DFT results

Within DFT (r2SCAN), Ni3Pt (space group Pmmm, No. 47) is found to have a colour parameter L* of 86, a CIELAB red-green coordinate a* of 0.00, a colour coordinate b* of 0.00 and a CIELAB chroma C* of 1.
Within DFT (r2SCAN), TmRuF7 (space group P21/m, No. 11) (remark: 4f levels left out) is found to have a calculated E_g^dir of 0.76 eV.
CaN2Br2 (space group C2/m, No. 12) was studied in r²SCAN+rVV10, where its in-plane m_e* equals 0.84 m0, its electron DOS mass m_de equals 2.4 m0, its conduction band effective density of states N_c at 300 K equals 9.3e+19 cm⁻³, its energy distance from the lowest conduction band to the next equals 0.17 eV, its m_h equals 4.4 m0 and its in-plane m_h* equals 3.0 m0.
InGa2Sn3 (space group Pn-3m, No. 224) was studied in DFT (r2SCAN), where its plasma frequency equals 7.22 eV, its Fermi velocity v_F (rms) equals 10.3 ×10⁵ m/s and its electrical resistivity times electron MFP equals 10.5 ×10⁻¹⁶ Ω m².
RbEu3F10 (space group Fm-3m, No. 225) was studied in DFT (r2SCAN), where its Pugh ratio (K/G) equals 2.16, its longitudinal sound velocity v_L equals 4.92 km/s, its transverse sound velocity equals 2.63 km/s, its Debye velocity equals 2.94 km/s, its Θ_D equals 356 K and its amorphous limit of the lattice thermal conductivity equals 0.94 W/m·K.
TaPtTe2 (space group P21/c) was studied in r²SCAN+rVV10, where its average Bader volume per Pt atom equals 20.0 Å^3, its average Bader volume per Ta atom equals 14.8 Å^3 and its average Bader volume per Te atom equals 31.6 Å^3.
Ca2Rh3Ir2B4 (space group Fmmm, No. 69) was studied in DFT (r2SCAN), where its plasma frequency equals 3.40 eV, its Fermi velocity v_F (rms) equals 4.29 ×10⁵ m/s, its electrical resistivity times electron MFP equals 20.6 ×10⁻¹⁶ Ω m², its smallest intraband plasma frequency equals 2.95 eV, its maximum plasma frequency equals 3.87 eV and its figure of merit ρλ along the optimal transport axis equals 16.6 ×10⁻¹⁶ Ω m².
Within DFT (r2SCAN), RhPTe (space group P213, No. 198) is found to have an effective mass of electrons of 1.60 m0.
CaBiO2I (space group Cmcm, No. 63) was studied in DFT (r2SCAN), where its Pugh ratio (K/G) equals 2.09, its longitudinal sound velocity v_L equals 3.44 km/s, its transverse sound velocity equals 1.86 km/s, its Debye velocity equals 2.08 km/s, its Θ_D equals 222 K and its amorphous limit of the lattice thermal conductivity equals 0.51 W/m·K.
Within r²SCAN+rVV10, BaLa5Te6 (space group C2/m, No. 12) is found to have an electronic density of states at the Fermi level N(E_F) of 0.60 per eV per atom.
Ni2Al2Si (space group P-3m1) was studied in DFT (r2SCAN), where its atomic volume equals 12.9 Å^3/atom.
CuSeO3 (space group C2/m, No. 12) was studied in hybrid DFT (HSE06), where its calculated energy gap equals 3.13 eV. As measured, CuSeO3 (phase not stated) has a band gap of 3.9 eV.
ZrCoRu2B (space group P4/mmm) was studied in DFT (r2SCAN), where its Zr-4d N(E_F) per eV per Zr atom equals 0.096, its Co-3d N(E_F) per eV per Co atom equals 0.56, its Ru-4d N(E_F) per eV per Ru atom equals 0.63 and its B-2p N(E_F) per eV per B atom equals 0.042.
MgSe (space group Pm-3n, No. 223) was studied in r²SCAN+rVV10, where its shortest Mg–Se distance equals 2.57 Å.
Within DFT (r2SCAN), BaPtTaO6 (space group P312, No. 149) is found to have a plasma frequency of 0.38 eV, a Fermi velocity v_F (rms) of 1.12 ×10⁵ m/s, an electrical resistivity times electron MFP of 443 ×10⁻¹⁶ Ω m², a smallest intraband plasma frequency of 0.21 eV, a maximum plasma frequency of 0.45 eV and a figure of merit ρλ along the optimal transport axis of 359 ×10⁻¹⁶ Ω m².
Within DFT (r2SCAN), YCu2Ga5 (space group Immm, No. 71) is found to have a 44 component of the elastic stiffness tensor in Voigt notation of 50.3 GPa, a 55 component of the elastic stiffness tensor in Voigt notation of 33.0 GPa and a 66 component of the elastic stiffness tensor in Voigt notation of 47.8 GPa.